crystal, symmetry, system, method, remark, imaginary vibrational energy ħω of F in the fixed host (lowest of three modes) [meV], ħω_2 of F in the frozen host (ω1 ≤ ω2 ≤ ω3) [meV], energy of the highest of the three local vibrational modes of F in a frozen host lattice [meV]
Cu, Fm-3m, "F bound to a monovacancy, F in 12-fold Cu coordination", r²SCAN, "it has a very soft mode at the vacancy, so its vibrations are rough", 4, 7, 16